Simulation summary

When Ni14MoTi (space group P4/mmm) is calculated with DFT-r2SCAN, the density of states at the Fermi energy is 0.84 per eV per atom and the bare linear specific-heat coefficient γ_b is 31.7 mJ/(mol K²).
We ran DFT-r2SCAN on Y4C2O (space group Imma) and found that its density of states at the Fermi energy is 0.24 per eV per atom and its bare linear specific-heat coefficient γ_b is 3.99 mJ/(mol K²).